Simulation summary

Q: What does GGA-PBEsol give for the band of the Si-O stretch of OH bonded to Si (mixed with the bend of OH bonded to Si; motion of the slab's own bonds; 6 modes per cell) at the reacting site before the step O-H* + SiMe3(NMe2) → O-SiMe3* + HNMe2 on (101) surface of α-cristobalite SiO2 with 4.9 Q³ silanols/nm² (1.6 nm² cell)?
A: The avg. bond length (stretching bonds) is 1.641 Å.